a-In-Zn-O (cation ratio In:Zn = 2:1), H atom (neighbours Zn at 1.61 Å (which has 3 O), Zn at 1.74 Å (4 O); nearest O at 2.57 and 2.63 Å) at interstitial H (charge -1; as H on metal; nearest metals Zn at 1.6 Å, Zn at 1.7 Å, In at 3.0 Å, Zn at 3.3 Å and In at 3.4 Å) by LAK on r²SCAN geometries (remark: such values missed their lab check, which had only other elements; a learned potential made the glass; usually not the lowest form at this charge) → quadrupole coupling C_Q of ²H 0.055 MHz, field-gradient asymmetry η 0.60
a-In–Ga–Zn–O with cation ratio In:Ga:Zn = 2:1:1, H atom (neighbours Ga at 1.60 Å (which has 3 O), In at 2.14 Å (5 O); nearest O at 2.54 and 2.58 Å) at interstitial H (charge -1; as H on metal; nearest metals Ga at 1.6 Å, In at 2.1 Å, Ga at 2.9 Å, Ga at 3.3 Å and Ga at 3.7 Å) by HSE06 on r²SCAN geometries (remark: such values missed their lab check, which had only other elements; a learned potential made the glass; usually not the lowest form at this charge; includes a lasting rearrangement of the glass) → quadrupole coupling C_Q of ²H 0.066 MHz, field-gradient asymmetry η 0.29
a-In–Ga–Zn–O with cation ratio In:Ga:Zn = 1:1:2, H atom (of a hydroxyl; nearest O at 0.991 and 1.62 Å; its O has Zn at 1.93 Å (which has 4 O), Ga at 1.99 Å (5 O)) at interstitial H (charge -1; as a hydroxyl; nearest metals Zn at 2.3 Å, Zn at 2.3 Å, Ga at 2.5 Å, Ga at 2.8 Å and In at 3.0 Å) by r2SCAN (remark: such values missed their lab check, which had only other elements; a learned potential made the glass; metals trap two of the electrons, and in HSE06 such forms are almost never as stable as charge +1) → quadrupole coupling C_Q of ²H 0.207 MHz, field-gradient asymmetry η 0.05
a-In–Ga–Zn–O with cation ratio In:Ga:Zn = 2:2:1, H atom (of a hydroxyl; nearest O at 0.967 and 2.38 Å; its O has Ga at 1.89 Å (which has 4 O), Zn at 2.15 Å (5 O)) at interstitial H (charge +1; as a hydroxyl; nearest metals Ga at 2.3 Å, Zn at 2.6 Å, Ga at 2.9 Å, In at 3.1 Å and Ga at 3.2 Å) by HSE06 on r²SCAN geometries (remark: such values missed their lab check, which had only other elements; a learned potential made the glass; includes a lasting rearrangement of the glass) → quadrupole coupling C_Q of ²H 0.300 MHz, field-gradient asymmetry η 0.07
a-In-Ga-O (cation ratio In:Ga = 1:1), H atom (neighbours Ga at 1.68 Å (which has 4 O), In at 1.92 Å (5 O); nearest O at 2.63 and 2.65 Å) at an O vacancy holding one H (charge +1; as H on metal; the missing O was bonded to 1 In and 3 Ga; nearest metals Ga at 1.8 Å, In at 2.0 Å, Ga at 2.5 Å, Ga at 2.7 Å and Ga at 3.0 Å) by HSE06 on r²SCAN geometries (remark: such values missed their lab check, which had only other elements; a learned potential made the glass) → quadrupole coupling C_Q of ²H 0.083 MHz, field-gradient asymmetry η 0.03
a-In–Ga–Zn–O with cation ratio In:Ga:Zn = 2:1:2, H atom (neighbours In at 1.86 Å (which has 5 O), In at 1.96 Å (5 O); nearest O at 2.63 and 2.71 Å) at interstitial H (charge -1; as H on metal; nearest metals In at 1.9 Å, In at 2.0 Å, Zn at 3.1 Å, Zn at 3.3 Å and Zn at 3.5 Å) by LAK on r²SCAN geometries (remark: such values missed their lab check, which had only other elements; a learned potential made the glass; usually not the lowest form at this charge; includes a lasting rearrangement of the glass) → quadrupole coupling C_Q of ²H 0.069 MHz, field-gradient asymmetry η 0.07
Ga₂O₃ in the amorphous phase, H atom (of a hydroxyl; nearest O at 0.969 and 2.38 Å; its O has Ga at 1.85 Å (which has 4 O), Ga at 1.94 Å (5 O)) at interstitial H (charge -1; as a hydroxyl; nearest metals Ga at 2.4 Å, Ga at 2.4 Å, Ga at 2.8 Å, Ga at 3.0 Å and Ga at 3.3 Å) by LAK on r²SCAN geometries (remark: such values missed their lab check, which had only other elements; a learned potential made the glass; metals trap two of the electrons, and in HSE06 such forms are almost never as stable as charge +1; includes a lasting rearrangement of the glass) → quadrupole coupling C_Q of ²H 0.286 MHz, field-gradient asymmetry η 0.08
a-In–Ga–Zn–O with cation ratio In:Ga:Zn = 5:1:6, H atom (of a hydroxyl; nearest O at 0.978 and 1.87 Å; its O has Zn at 2.08 Å (which has 4 O), Zn at 2.13 Å (5 O), Zn at 2.16 Å (5 O)) at interstitial H (charge -1; as a hydroxyl; nearest metals Zn at 2.3 Å, Zn at 2.4 Å, Zn at 2.8 Å, Zn at 2.8 Å and In at 2.8 Å) by LAK on r²SCAN geometries (remark: such values missed their lab check, which had only other elements; a learned potential made the glass; it may ionize in a larger cell; metals trap two of the electrons, and in HSE06 such forms are almost never as stable as charge +1; includes a lasting rearrangement of the glass) → quadrupole coupling C_Q of ²H 0.255 MHz, field-gradient asymmetry η 0.05
amorphous InGaZnO4, H atom (neighbours In at 1.94 Å (which has 5 O), In at 2.23 Å (5 O); nearest O at 2.65 and 2.76 Å) at an O vacancy holding two H (charge +2; as one H on metal and a hydroxyl; the missing O was bonded to 3 In and 1 Ga; nearest metals In at 2.1 Å, In at 2.2 Å, Ga at 2.3 Å, In at 2.4 Å and Ga at 3.4 Å) by r2SCAN (remark: such values missed their lab check, which had only other elements; a learned potential made the glass) → quadrupole coupling C_Q of ²H 0.025 MHz, field-gradient asymmetry η 0.51
amorphous In-Ga-Zn oxide (In:Ga:Zn = 1:3:6), H atom (of a hydroxyl; nearest O at 1.002 and 1.61 Å; its O has Zn at 2.02 Å (which has 4 O), In at 2.20 Å (6 O), In at 2.26 Å (6 O)) at interstitial H (charge -1; as a hydroxyl; nearest metals Zn at 2.4 Å, Zn at 2.7 Å, In at 2.7 Å, In at 2.7 Å and In at 2.8 Å) by HSE06 on r²SCAN geometries (remark: such values missed their lab check, which had only other elements; a learned potential made the glass; metals trap two of the electrons, and in HSE06 such forms are almost never as stable as charge +1; includes a lasting rearrangement of the glass) → quadrupole coupling C_Q of ²H 0.185 MHz, field-gradient asymmetry η 0.04
a-Ga-Zn-O (cation ratio Ga:Zn = 2:1), H atom (of a hydroxyl; nearest O at 0.985 and 1.81 Å; its O has Ga at 1.92 Å (which has 4 O), Zn at 2.01 Å (4 O), Zn at 2.18 Å (4 O)) at interstitial H (charge +1; as a hydroxyl; nearest metals Ga at 2.4 Å, Zn at 2.5 Å, Ga at 2.7 Å, Ga at 2.8 Å and Zn at 2.8 Å) by LAK on r²SCAN geometries (remark: such values missed their lab check, which had only other elements; a learned potential made the glass) → quadrupole coupling C_Q of ²H 0.232 MHz, field-gradient asymmetry η 0.06
amorphous In-Ga-Zn oxide (In:Ga:Zn = 1:4:1), H atom (of a hydroxyl; nearest O at 0.991 and 1.68 Å; its O has Ga at 1.92 Å (which has 5 O), Ga at 2.04 Å (5 O), In at 2.55 Å (6 O)) at interstitial H (charge -1; as a hydroxyl; nearest metals Ga at 2.4 Å, Ga at 2.5 Å, In at 2.6 Å, Ga at 2.7 Å and In at 2.9 Å) by HSE06 on r²SCAN geometries (remark: such values missed their lab check, which had only other elements; a learned potential made the glass; metals trap two of the electrons, and in HSE06 such forms are almost never as stable as charge +1; includes a lasting rearrangement of the glass) → quadrupole coupling C_Q of ²H 0.208 MHz, field-gradient asymmetry η 0.06